Computed values

Crystal  Case  Theory  Minimum interatomic separation between Mn and I [angstrom]
gaseous MnI3⁺  sextet, rearranged, cation of: manganese triiodide  ωB97X-D3(BJ)  2.444